Calculated properties

At the RPBE ΔSCF on r2SCAN+rVV10 geometries level, a surface Ta atom (bonded to 5 N, and to Si of the adsorbate; 0.6 Å below the adsorbate-free surface's top heavy atom) beside reacted SiMe3Cl (split into C3H9Si (on Ta) and Cl (on Ta)) on bare cubic TaN(100), distorted (coverage 0.65 per nm²) (remark: its lab check passed, but had no case like this; the thin slab distorts; the surface is metastable, as it has a lower form; the slab is probably too thin, so it may be 0.4 eV off; its calibration, in a metal, may not carry over; other products may be lower) shows a Ta 4f7/2 binding energy (referenced to the Fermi level, calibrated to one measured line) of 23.53 eV. According to ωB97X-D3(BJ), gaseous Hf(MeCp)2(OMe)⁺ (singlet, cation of: methoxobis(methylcyclopentadienyl)hafnium) has a distance from the Hf centre to the nearest ligand C atom of 2.455 Å, a maximum centre-to-ligand Hf–C distance of 2.495 Å, a distance between the hafnium and oxygen atoms of 1.902 Å, a MeCp-Hf-MeCp angle of 134 degrees and a MeCp-Hf-O angle of 113 degrees. At the PBEsol on r2SCAN geometries level, tungsten on a ruthenium site at a coherent twin boundary (CTB) on (10-11) in Ru (ruthenium) (space group #194) (remark: not checked against measurements) shows an E_seg at the tighter in-plane site of the fault, negative for binding of 0.137 eV and a segregation energy at the lowest-energy site near the fault (negative = bound) of -0.212 eV. According to PBEsol ΔSCF on r2SCAN+rVV10 geometries, a surface Cu atom (bonded to 9 Cu, and to Mo of the adsorbate; 0.2 Å below the adsorbate-free surface's top heavy atom) beside the adsorbed product of the step MoCl5 → MoCl4* + Cl* on adsorbate-free Cu (111) facet (coverage = 1.14/nm2) (remark: its lab check passed, but had no case like this; the product may have lower forms) has a Cu 2p3/2 binding energy (referenced to the Fermi level, calibrated to one measured line) of 932.94 eV and a Cu 2p3/2 chemical shift referenced to the substrate's own Cu 2p3/2 line of 0.13 eV. At the a collision-limit estimate on CCSD(T)//PBE0-D3(BJ) level, the gas-phase reaction RhCp(CO)(CNMe) → RhCp(CO) + CNMe (CNMe: methyl isocyanide) (remark: not checked against measurements; a ground state's spin is unsure) shows an upper bound on log10(k∞/s⁻¹) at 200 °C of -8.4, an upper bound on log10(k∞/s⁻¹) at 300 °C of -3.9 and an upper bound on log10(k∞/s⁻¹) at 400 °C of -0.7. According to DFT (LDA), o-HfO2 (Pca2₁, polar) ((111)-oriented film under +2% epitaxial (biaxial) strain, coherent polarization switching through the tetragonal phase) (remark: not checked against measurements; the tetragonal structure is no minimum here, so the path may pass by others) has an activation barrier for ferroelectric switching of 64.2 meV per formula unit and a spontaneous polarization Ps (half the switched charge along c) of 52.0 μC/cm². At the PBE0-D3(BJ)//ωB97X-D3(BJ) level, the gas-phase ion-pair formation e⁻ + GeH2(NMe2)2 → GeH2(NMe2)⁺ + NMe2⁻ + e⁻ (remark: not checked against measurements) shows a thermochemical threshold at 0 K of 8.92 eV. According to hybrid DFT (HSE06), a Si-site vacancy in hafnon (hafnium silicate) (spin magnetic moments of 2 and 1 μB in charge states 0 and -1, respectively) (remark: the same atoms are lower as another defect; such barriers missed their lab check, and real ones can be far lower) has an electron capture barrier Eb (classical, CCD, initial charge state q = 0) of 2.10 eV, a Marcus activation energy for electron capture by the defect in charge state 0 of 2.10 eV and a Marcus hole-capture barrier, q = -1 of 0.12 eV. At the r2SCAN+rVV10 level, the reaction O-H* + HfCp2Me2 → O-Hf(C5H5)2Me* + CH4 (HfCp2Me2 = bis(cyclopentadienyl)dimethylhafnium) on hydroxylated monoclinic ZrO2(-111), with 4.5 bridging OH per nm² (1.33 nm² cell) (remark: this method missed its lab check on barriers; includes a rearrangement of the surface) shows an activation energy Ea referenced to the adsorbed state of 0.42 eV. According to LAK on r2SCAN geometries, an In atom (neighbours O at 2.01, 2.10 and 2.15 Å; H at 1.78 Å; nearest metal Ga at 3.17 Å; 1.78 Å from the defect) at an O vacancy holding two H (charge 0; as two H on metals; the missing O was bonded to 3 In and 1 Zn; nearest metals In at 2.1 Å, In at 2.3 Å, Zn at 2.3 Å, In at 2.4 Å and Zn at 2.9 Å) in InGaZnO4 in the amorphous phase (remark: such values missed their lab check, which had only other elements; a learned potential made the glass; includes a lasting rearrangement of the glass) has a ¹¹⁵In NMR quadrupolar coupling parameter C_Q of -315 MHz and a ηQ of 0.47. According to DFT (r2SCAN), hydrogen interstitial defect in amorphous In-Ga-Zn oxide of metal composition In:Ga:Zn = 1:3:2 (averaged across samples) (remark: a learned potential made the glass; not checked against measurements; the RPA puts such levels lower in energy) has a (+1/-1) CTL below the CBM (minimum-energy site for each charge, hydridic H only at -1) of -0.80 eV. At the hybrid DFT (HSE06) level, hydrogen interstitial defect in amorphous In-Ga-Zn oxide of metal composition In:Ga:Zn = 3:2:1 (structure 3, 174 atoms per cell, EF = EC, μ = ½E(H2)) (remark: a learned potential made the glass; not checked against measurements) shows a ΔEf of the most stable configuration among the sites, q = +1 of -1.25 eV and a formation energy at the most stable site in charge state -1 (hydride only at charge -1) of 1.04 eV. According to scalar-relativistic Hartree-Fock, a pair of neutral Ne and V atoms in vacuum (spin treatment: unrestricted, state: lowest found) (remark: unlike r2SCAN's) has a net number of unpaired electrons at 2.4 Å of 3 and a net number of unpaired electrons at 2.6 Å of 3. According to r2SCAN-D4/SMD//B3LYP-D4, Si-N bond scission by aqueous HF in Si(NH2)2F-NHSiH3 (a model cluster for Si3N4) (6 extra explicit H2O, [etchant] = 1 M, associative pathway) (remark: this method missed its lab check; in ωB97M-V/SMD it lies below a neighboring minimum, so is no barrier from that side) has a G(TS3, H transfer) − G(isolated reactants) at 25 °C of -19.2 kJ/mol and a Gibbs free energy of the fourth transition state (2 H transfers) relative to the separated reactants at 25 °C of -43.6 kJ/mol. At the DFT (r2SCAN) level, substitutional P on the Cu site in Cu2O (copper(I) oxide) (space group #224) shows a QTAIM charge of the P atom with the defect in the +2 charge state of 1.57 e, a QTAIM charge of the P atom with the defect in the +1 charge state of 1.39 e, a QTAIM charge of the P atom with the defect in the -1 charge state of 0.69 e and a QTAIM charge of the P atom with the defect in the -2 charge state of 0.64 e. At the HSE06-D3(BJ)//r2SCAN+rVV10 level, the reaction NH2* + H* → NH* + H2(g) (elimination from an adsorbed fragment; the group's H leaves with the other site's H, and its N atom bonds to that site) at two bonded surface atoms (Ga-NH2 and N-H) on otherwise unpassivated GaN(10-10) surface (surface cell area 1.32 nm²) (remark: not checked against measurements) shows a reaction energy to the separated products of 3.98 eV. According to HSE06 on r2SCAN geometries, an O atom (of a hydroxyl; neighbours Zn at 2.00 Å (which has 5 O), Zn at 2.00 Å (4 O), Zn at 2.02 Å (4 O); H at 1.022 Å; 1.02 Å from the defect) at interstitial H (charge +1; as a hydroxyl; nearest metals Zn at 2.4 Å, Zn at 2.4 Å, Zn at 2.4 Å, Zn at 2.5 Å and Zn at 2.5 Å) in amorphous InZnO_x (In/Zn = 1/5) (remark: such values missed their lab check; a learned potential made the glass) has a ¹⁷O quadrupole coupling constant (C_Q) of -3.23 MHz and a ηQ of 0.57. According to LAK on r2SCAN geometries, an O atom (bonded to 2 Ga at 1.80 to 1.81 Å) in Ga2O3 in the amorphous phase (defect-free, melt-quenched sample 2) (remark: such values missed their lab check; a learned potential made the glass) has a ¹⁷O quadrupole coupling constant (C_Q) of -6.35 MHz. At the r2SCAN+rVV10 level, Co2 adsorbed on CH3-terminated α-cristobalite SiO2(101) (4.9 Si-CH3/nm²) (lowest-energy structure lying parallel to the surface) shows a shortest Co-Co distance in the cluster of 2.22 Å, a minimum distance to surface H atoms of 1.84 Å, a qB(cluster) of 0.19 e, a net Hirshfeld spin moment of the cluster of 4.0 μB and a binding energy of the cluster to the surface, relative to the free cluster in the same frozen geometry (positive if bound) of 0.83 eV. According to RPBE, Ti cluster with 6 atoms on Ir(111) (no chemical reaction with the support) (remark: the same calculation in r2SCAN+rVV10 missed its lab check; a larger cell may hold a lower, longer shape) has an energy of the heaped or upright form less the flat-lying form of 1.94 eV. According to LAK on r2SCAN geometries, an In atom (bonded to 5 O; 3.85 Å from the defect) at interstitial H (charge -1; as a hydroxyl; nearest metals Zn at 2.1 Å, In at 2.4 Å, Zn at 2.5 Å, Zn at 2.6 Å and Zn at 2.9 Å) in In-Ga-Zn oxide (amorphous, 5:1:6 metal atomic ratio) (remark: such values missed their lab check, which had only other elements; a learned potential made the glass; the structure isn't a minimum in HSE06; it may ionize in a larger cell; metals trap two of the electrons, and in HSE06 such forms are almost never as stable as charge +1; includes a lasting rearrangement of the glass) has a ¹¹⁵In NMR quadrupolar coupling parameter C_Q of 106 MHz. At the r2SCAN on r2SCAN+rVV10 geometries level, a surface Rh atom (bonded to 9 Rh, and to O of the adsorbate; 0.1 Å above the adsorbate-free surface's top heavy atom) beside reacted HCOOH (split into CHO2 (on Rh) and H (on Rh)) on adsorbate-free Rh (111) facet (coverage = 1.01/nm2) (remark: other products may be lower) shows a ground-state partial charge on Rh from Bader analysis of 0.17 e and an atoms-in-molecules (AIM) charge on Rh with the core vacancy present and its charge counted of 0.03 e. According to ωB97X-D3(BJ), gaseous FeI(CO)3⁻ (triplet, anion of: tricarbonyliodoiron) (remark: a ground state's spin is unsure) has a distance between the iron and iodine atoms of 2.561 Å, a r(Fe-C) (center to ligand) of 1.825 Å, a C-Fe-C bond angle of 99 deg, a minimum C-Fe-I angle of 118 deg and a θ_max(C–Fe–I) of 119 deg. At the DFT-PBEsol level, RhAl(110) / SiO2(0001) α-quartz (O-terminated) coincidence interface containing interstitial B (one impurity atom per 1.25 nm², near-coincidence match of 10:6 surface cells, in-plane rotation 0°, misfit accommodated by straining SiO2 0.9% and -1.1%) (remark: not checked against measurements; an idealized interface, with no sites tried inside the SiO2; the partner has distorted; a lower structure may exist) shows a ground-state-site segregation energy from an interstitial site in bulk RhAl (negative if energetically favourable) of -4.70 eV. According to RPBE-D3(0) on r2SCAN+rVV10 geometries, one Ar atom on free-standing monolayer h-BN with a single N vacancy (the relaxed defect's two sides differ, and one is called the upper, at the transition state for passing through) has a total m_spin of 1 μB, a size of the largest atomic moment that opposes the main one (in its PAW sphere) of 0.34 μB and a size of the largest atomic moment (in its PAW sphere) of 0.36 μB. At the DFT-PBEsol level, ZrO2 (polar orthorhombic Pca2₁) doped with Sr on 3.12% of the cation sublattice and charge-balanced by vacancies on 1.56% of O sites (epitaxially strained to the (111) plane of the polar phase at -2% biaxial strain, in its own lowest-energy orientation, single Zr31SrO63 SQS) (remark: not checked against measurements) shows an energy referenced to the polar Pca21 film of 0.0 meV per formula unit. At the PW6B95-D3(BJ)//ωB97X-D3(BJ) level, the gas-phase formation of Rh(C2H5)Cl2 and Zn(C2H5)Cl from RhCl3 and Zn(C2H5)2 via ligand exchange (remark: not checked against measurements; a ground state's spin is unsure) shows a ΔH of reaction at 298 K of -190.0 kJ/mol. At the PBE0-D3(BJ)//ωB97X-D3(BJ) level, the gas-phase DEA reaction AlH2(SH) + e⁻ → AlH(SH) + H⁻ (remark: not checked against measurements) shows a thermochemical threshold at 0 K of 2.76 eV. According to DFT (r2SCAN), an H atom (of a hydroxyl; nearest O at 0.982 and 1.85 Å; its O has Zn at 2.06 Å (which has 4 O), In at 2.23 Å (6 O), In at 2.28 Å (5 O)) at interstitial H (charge +1; as a hydroxyl; nearest metals In at 2.4 Å, Zn at 2.5 Å, In at 2.6 Å, Zn at 2.9 Å and In at 3.2 Å) in amorphous In-Zn oxide (In:Zn = 5:1) (remark: such values missed their lab check, which had only other elements; a learned potential made the glass) has a ²H QCC (C_Q) of 0.247 MHz and a ηQ of 0.06. According to B2GP-PLYP-D3(BJ)//ωB97X-D3(BJ), the gas-phase dissociative electron attachment e⁻ + CF3CF2CHF2 → CF3CF2CHF⁻ + F (parent molecule: 1,1,1,2,2,3,3-heptafluoropropane) (remark: not checked against measurements) has a thermochemical threshold at 0 K of 3.22 eV. According to CCSD(T)//ωB97X-D3(BJ), the reaction MoF2(OH)(g) + e⁻ → MoF2⁺(g) + OH(g) + 2e⁻ (remark: not checked against measurements) has a thermochemical threshold at 0 K of 13.29 eV. At the RPBE//rev-vdW-DF2 level, the reaction Ti(CH3C(CH3)O)* → Ti* + CH3C(CH3)O* on Si-terminated C49-TiSi2(021) (axes a < c < b) (remark: the saddle has no imaginary mode on a rigid slab) shows a forward activation barrier from the adsorbed reactant of 1.30 eV.